Formula & Symmetry & Case & Functional & Remark & Result & experiment \\
\hline
chalcopyrite copper indium diselenide & - & at 4 gigapascals & r2SCAN & - & frequency of the lowest Γ-point optical mode (negative values denote imaginary frequencies) 50.62 1/cm; isotropic average of the lattice thermal conductivity tensor at 300 K 7.248 W/(m·K); κ$_{L}$ (⊥ c, 300 K) 7.242 W/(m·K); lattice thermal conductivity parallel to c (300 K) 7.261 W/(m·K); isotopically pure lattice thermal conductivity κ$_{pure}$ at 300 K, averaged over x, y and z 7.324 W/(m·K) & CuInSe2 (I-42d) at ambient pressure: thermal conductivity 0.086 W/(cm K), or 8.6 W/(m K) (273 K), thermal conductivity 3.7 W/(m K) (298 K) \\
ordered Mg$_{0.5}$Cd$_{0.5}$SiAs$_{2}$ & I$\bar{4}$ & - & PBEsol & - & Debye temperature (elastic) 302.8 K & - \\
YZn$_{2}$Al$_{2}$ & I4/mmm & - & SevenNet-0 (machine-learned potential) & without LO-TO splitting & highest-frequency Γ mode without LO–TO splitting 284 1/cm & - \\
PbMg$_{5}$Se$_{6}$ & C2/m & - & PBEsol & - & bulk elastic modulus 62 GPa & - \\
Ag2HgGeS4 & I-42m & - & r2SCAN & without LO-TO splitting & highest-frequency Γ mode without LO–TO splitting 371 1/cm & - \\
Zr$_{2}$CoNi & P2$_{1}$/m & at 4 gigapascals & LDA & - & near-Fermi-level density of states (DOS, window half-width ≈ 0.2 eV) 0.812 states/eV per atom & - \\
AuAg3 & P63/mmc & - & PBEsol & - & enthalpy of formation -0.03 eV atom⁻¹ & - \\
TiSn3S6Te2 & P3m1 & -4.5% uniaxial strain along [11-20] & r²SCAN+D3(BJ) & without LO-TO splitting & highest-frequency Γ mode without LO–TO splitting 365 1/cm & - \\
TaTi5C3 & P31m & - & r2SCAN & - & frequency of the lowest Γ-point optical mode (negative values denote imaginary frequencies) 165.8 1/cm & - \\
ordered In$_{0.25}$Al$_{0.75}$P$_{0.25}$Sb$_{0.75}$ & R3m & - & AM05 & - & average volume per atom 28.4 Å3/atom & - \\
Ag$_{2}$ScInS$_{4}$ & I$\bar{4}$ & strained +1.2% in shear between [001] and [100] & vdW-DF-C09 & - & strain energy E$_{s}$ 0.114 meV atom⁻¹; tangential stress 0.126 GPa & - \\
Pb$_{4}$SnSTe$_{4}$ & R$\bar{3}$m & biaxially strained by +2% in the (10$\bar{1}$0) plane & PET-OMAD-S (machine-learned potential) & - & strain energy E$_{s}$ 3.727 meV atom⁻¹; average in-plane normal stress (+ tensile, − compressive) 0.981 GPa & - \\
V5Ge & Cmmm & - & LDA & - & enthalpy of formation -0.21 eV atom⁻¹ & - \\
YZrLi$_{2}$ & Fm$\bar{3}$m & - & PBEsol & - & enthalpy of formation 0.34 eV atom⁻¹ & - \\
Sc$_{2}$GeTe & P6$_{3}$/mmc & - & PBEsol & - & c$_{33}$ 126.1 GPa; c$_{44}$ 65.50 GPa; Poisson's ratio (Hill) 0.258; longitudinal wave velocity of the polycrystalline aggregate 4.991 km/s; polycrystalline shear wave velocity 2.852 km/s; Debye temperature (elastic) 334.4 K & - \\
As1 Cs1 P2 Zn4 & P4/mmm, no. 123 & - & MACE-MPA-0 (machine-learned potential) & - & c$_{44}$ 14.34 GPa; Poisson's ratio (Hill) 0.280; longitudinal wave velocity of the polycrystalline aggregate 3.288 km/s; polycrystalline shear wave velocity 1.818 km/s; Debye temperature (elastic) 212.2 K & - \\